Calculated properties

According to r2SCAN meta-GGA, ordered LaPd₂In₀.₅Al₀.₅ (10-10) (space group #164) (7.8-Å-thick slab) has a mean distance to the nearest neighbour of 2.714 Å, a distance between the film's outermost nuclei of 6.192 Å and a shortest distance between two atoms of 2.597 Å.

According to HISS, Ag₂SiSeTe₂ (010) (space group #36) (3.7-Å-thick slab) has an ionization potential of 6.0 eV.

According to r2SCAN meta-GGA, W (space group Pm-3n) has a density of states within about 0.4 eV of the Fermi level of 0.381 states/eV per atom.

According to GGA-PBEsol, a neutral Al antisite on the In site (site 4 of 4) in ScIn₄AlN₆ (space group #5) (pure-element reservoirs, 36-atom supercell) has a formation energy of -2.6 eV.

According to r²SCAN+SOC, a Zr-on-vanadium substitution (site 2 of 2) in V₄InC₂Sb (space group #187) (substituted fraction x = 1/16) has a density of states within about 0.4 eV of the Fermi level of 0.703 states/eV per atom.

According to HSE06 hybrid DFT, the (101) surface of Fe4Pt5Ni (space group P4/mmm) (10.6 Å film) has a density of states within about 0.2 eV of the Fermi level of 0.337 states/eV per atom and a spin polarisation near the Fermi level of -27.08 %.

At the DFT-LDA level, a Ge-on-Ga substitution (next to 1 In and 3 S) in a sheet of ordered In₀.₅Ga₀.₅S₀.₇₅Se₀.₂₅ (with 25% germanium) (remark: doubtful) shows a work function of 4.9 eV.

According to GGA-PBEsol, SrScCuTe3 (space group Cmcm) has a volume of 27 Å³/atom.

At the r²SCAN+rVV10 level, TiGeO₄ (001) (space group #14) (9.8-Å-thick slab) shows an electron affinity of 4.7 eV.

At the MACE-MPA-0 (machine-learned potential) level, LaSc₃Co₄Ge₂Si₂ (space group #107) (remark: doubtful: it relaxed to a cell whose proportions differ from the given one's by over 8%) shows a formation energy of -0.7 eV/atom.

According to LDA+SOC, CaF2-type uranium dinitride (111) (15.1-Å-thick slab) has a calculated smallest direct gap of 0.793 eV.

According to r2SCAN meta-GGA, MgYAl (space group P-62m) has a formation energy of -0.4 eV/atom.

According to r2SCAN meta-GGA, ordered V₂In₀.₅Al₀.₅C (11-20) (space group #187) (4.4-Å-thick slab) has a surface energy of 2.4 J/m2.

According to GGA-PBEsol, a Zn-on-Ti substitution in C15 TiCo₂ (substituted fraction x = 1/8) has a substitution energy of 1.0 eV.

According to HSE06 hybrid DFT, ordered Mg₀.₂Hg₀.₈Se₀.₂Te₀.₈ (010) (space group #44) (9.1-Å-thick slab) (remark: doubtful: the cells may differ in a second way, such as a distortion that only some of them made, so their differences needn't come from the stated change) has a calculated band gap of 1.3 eV.

According to PET-OMat-S (machine-learned potential), PtPS (space group #198) has a formation energy of -0.4 eV/atom.